At the LDA level, neutral H in an interstitial position (H_i) in hexagonal TiMoS4 [P-6m2, #187] (supercell of 24 atoms) shows a D(E) averaged from about 0.4 eV below to about 0.4 eV above EF of 0.246 states/eV per atom.

According to PBE, a (110) film of CsCl (about 8 Å thick, with Tl for the outermost Cs) has a conduction band minimum below the vacuum level of 3.70 eV.

According to PET-OMat-S+D3(BJ) (machine-learned potential), Ga2TeSe [Cm] has a bulk modulus B of 25 GPa.

At the PBE level, CsTlP2S6 [Imm2] shows a calculated direct band gap of 1.604 eV.

According to AM05, a film with its surfaces parallel to the (010) planes of TaWMo (film thickness ~14 Å, plane indexed on the ordered lattice, Ti replacing the outermost Mo atoms) has a D(E) averaged from about 0.2 eV below to about 0.2 eV above EF of 1.114 states/eV per atom.

According to MACE-MPA-0 (machine-learned potential), a (100) slab of β-GaAlO3 [C2/m, #12] (film thickness 6.0 Å) has a surface energy per unit area of 0.38 J/m².

According to PW91, Al-site Si (Si_Al) in orthorhombic IrCuAl2 [Pmmm, #47] (12.5% Si doping, -3% biaxial strain in the (100) plane) has a D(E) averaged from about 0.4 eV below to about 0.4 eV above EF of 0.344 states/eV per atom.

At the r2SCAN+D3(BJ) level, α-SnO shows a D(E) averaged from about 0.4 eV below to about 0.4 eV above EF of 0.038 states/eV per atom.

At the r²SCAN level, rhombohedral Li2Sr6SbAsO12 [R-3, #148] (remark: doubtful: it includes the strain energy of another functional's geometry) shows an E_mix (ref. LiSr3SbO6 and LiSr3AsO6, both R-3c) of 1.702 meV atom⁻¹.

At the PBE+D3(BJ) level, a 2D slab of monoclinic Hf2ZrTiS8 [P2/m, #10] (3L) shows a cleavage energy of 0.46 J/m².

According to revPBE, a (11-20) slab of trigonal GaAl2P3 [P3m1, #156] (film thickness 7.7 Å) (remark: doubtful: it includes the strain energy of another functional's geometry) has a surface energy per unit area of 0.77 J/m².

According to PBEsol, neutral Pb on the S site (Pb_S) in tetragonal PbAlS2F [P4/mmm, #123] (supercell of 30 atoms) has a mean radial displacement of the defect's first coordination shell (positive outward) of 0.178 Å and a largest host-atom relaxation distance of 0.178 Å.

At the rVV10 level, a neutral vacancy on the Mo sublattice (V_Mo) in 3R-MoSe2 [R3m, #160] (supercell of 36 atoms) shows a mean radial displacement of the defect's first coordination shell (positive outward) of -0.023 Å and a largest host-atom relaxation distance of 0.043 Å.

According to BLYP, cubic LaTiO3 [Pm-3m, #221] has a D(E) averaged from about 0.4 eV below to about 0.4 eV above EF of 0.518 states/eV per atom.

At the SevenNet-l3i5 (machine-learned potential) level, a neutral N interstitial in HfTa4C5 [C2/m] (30-atom cell, from the pure elements) shows an E_f of 3.23 eV.

At the PBE0@PBE level, a (111) slab of cubic BaCl2 [Fm-3m, #225] (film thickness 8.5 Å) shows an ionization potential (IP) of 8.48 eV.

According to PBE+D3(BJ), a 2D slab of 2H-SnS2 (4L) has a conduction band minimum below the vacuum level of 5.20 eV. When SnS2 (P-3m1) is measured, the electron affinity is 4.2 eV.

At the PBE level, tetragonal MgZnO2 [P4/mmm, #123] shows a ρ of 5.096 g/cm^3, an average nearest-neighbour interatomic distance of 2.145 Å, a mean bond length at the Zn site for 6-fold coordination of 2.148 Å and a mean bond length at the Mg site for 6-fold coordination of 2.148 Å.

At the PBE+D3(BJ) level, a 2D slab of monoclinic SnMoS4 [Cm, #8] (1 layer thick) shows a D(E) averaged from about 0.2 eV below to about 0.2 eV above EF of 0.354 states/eV per atom.

According to LDA, a neutral vacancy on the H sublattice (V_H) (next to 4 Ti) in tetragonal ZrTiH2 [P-4m2, #115] (supercell of 32 atoms) has a D(E) averaged from about 0.4 eV below to about 0.4 eV above EF of 0.673 states/eV per atom.

According to TPSS, a (010) slab of monoclinic MgZn3S3Se [Cm, #8] (film thickness 5.8 Å) (remark: doubtful: it includes the strain energy of another functional's geometry) has a surface energy per unit area of 0.39 J/m².

According to PW91, the (11-20) surface of CdHgS2 [P3m1] (8.3 Å film) has an ionization potential (IP) of 6.05 eV.

According to HSE06@PBE, a (100) slab of sellaite (MgF2) (film thickness 11.7 Å) has a calculated bandgap energy of 8.61 eV. When bulk MgF2 (P42/mnm) is measured, the optical gap is 11.8 eV (single crystal).

According to PBEsol, Br substituting for S in a sheet of Al2SeS (1 in 8) has a calculated largest eigenvalue gap in the neighborhood of the Fermi level of 1.774 eV and a calculated E_LUMO − E_HOMO of 0.000 eV.

According to PBEsol+D3(BJ), monoclinic In5GaAs3P3 [Pm, #6] (remark: doubtful: the gap is so narrow that the bands may be inverted) has a directional harmonic mean hole mass ⟨1/mh*⟩⁻¹ of 0.061 m_0.

At the r²SCAN level, a film with its surfaces parallel to the (101) planes of CaFe2P2 (approx. thickness 7 Å, As instead of the outermost P) (remark: doubtful) shows a work function Φ of 4.73 eV.

According to PBE+D3(BJ), trigonal PbSiN2 [P3m1, #156] has a lowest optical phonon frequency at Γ (imaginary shown as negative) of 119.7 1/cm.

According to r2SCAN+rVV10, neutral H in an interstitial position (H_i) in hexagonal Ni2SbTe2 [P63/mmc, #194] (30-atom cell, chemical potentials of the pure elements) (remark: doubtful: it includes the strain energy of another functional's geometry) has an E_f of 0.79 eV.

At the SevenNet-l3i5 (machine-learned potential) level, neutral Ta on the W site (Ta_W) in cubic TaW [Pm-3m, #221] (tantalum-rich, 32 atoms/cell) shows an E_f of -0.11 eV.

At the HSE06 level, neutral Ga on the In site (Ga_In) in monoclinic InGa2As3 [Cm, #8] (+0.8% biaxial strain in the (10-10) plane (cubic {211}), 24-atom supercell) (remark: doubtful: the step to a band edge, which was taken from another method's bands, may not hold here) shows a calculated largest eigenvalue gap in the neighborhood of the Fermi level of 0.519 eV and a calculated E_LUMO − E_HOMO of 0.519 eV.

According to LDA, the (11-20) surface of YScAlN3 [P3m1] (6.4 Å film) has an ionization potential (IP) of 3.68 eV.

At the PBE+D3(BJ) level, the (11-20) surface of In2BPSb2 [P3m1] (6.3 Å film) shows a work function Φ of 4.10 eV.